Computed values

## bare Ge(100), with buckled dimers (p(2×2)), S atom (in F2S; bonded to 2 F, and to Ge of the surface) of reacted SF4 (split into F2S (on Ge) and 2 × F (on Ge)), coverage 0.78 per nm²
HSE06 ΔSCF on r²SCAN+rVV10 geometries results
remark: its lab check passed, but had no case like this; other products may be lower; less sure, as electrons probably drifted into a level that the hole pulls down
core-level S 2p3/2 binding energy (from the vacuum level of the adsorbate-free surface, calibrated to one measured line): 170.88 eV

## bare w-ZnO(10-10), S atom (in SH; bonded to H, and to 2 Zn of the surface) of reacted H2S (split into SH (on Zn) and H (on O)), surface coverage 0.75 nm⁻²
PBEsol ΔSCF on r²SCAN+rVV10 geometries results
remark: its lab check passed, but had no case like this; other products may be lower
core-level S 2p3/2 binding energy (from the vacuum level of the adsorbate-free surface, calibrated to one measured line): 167.72 eV

## bare zinc-blende ZnS(110), S atom (bonded to H and C, and to Zn of the surface) of intact adsorbed EtSH, surface coverage 0.82 nm⁻²
r²SCAN ΔSCF on r²SCAN+rVV10 geometries results
remark: its lab check passed, but had no case like this
core-level S 2p3/2 binding energy (from the vacuum level of the adsorbate-free surface, calibrated to one measured line): 169.15 eV
core-level S 2p3/2 binding-energy shift (relative to the substrate's own line): 2.06 eV
initial-state part of the S 2p3/2 shift (relative to the substrate's own line): 1.04 eV
final-state (screening) part of the S 2p3/2 shift (relative to the substrate's own line): 1.02 eV

## hydroxylated rutile SnO2(110) with 4.7 terminal and 4.7 bridging OH per nm², S atom (in CH3O3S; bonded to 3 O and C; accepting an H bond from O) of the adsorbed product of the step OH* + MeSO3H → O3SMe* + H2O, surface coverage 0.78 nm⁻²
PBEsol ΔSCF on r²SCAN+rVV10 geometries results
remark: its lab check passed, but had no case like this; the product may have lower forms
core-level S 2p3/2 binding energy (from the vacuum level of the adsorbate-free surface, calibrated to one measured line): 173.10 eV

## Si(100)-(2×1):F with F–Si–Si–F dimers, S atom (in F4S, which has no bond to the surface; bonded to 4 F) of reacted SF6 (split into F4S (with no bond to the surface) and 2 × F (on Si)), surface coverage 0.85 nm⁻²
HSE06 ΔSCF on r²SCAN+rVV10 geometries results
remark: its lab check passed, but had no case like this; other products may be lower; less sure, as electrons probably drifted into a level that the hole pulls down; a charge-transfer final state, so the main line may lie higher
core-level S 2p3/2 binding energy (from the vacuum level of the adsorbate-free surface, calibrated to one measured line): 176.12 eV

## monoclinic ZrO2(-111) hydroxylated to 4.5 bridged OH groups/nm², S atom (bonded to H and C, and to Zr of the surface) of intact adsorbed PhSH, surface coverage 0.75 nm⁻²
HSE06 ΔSCF on r²SCAN+rVV10 geometries results
remark: its lab check passed, but had no case like this; at best metastable, as a reacted form is lower
core-level S 2p3/2 binding energy (from the vacuum level of the adsorbate-free surface, calibrated to one measured line): 168.90 eV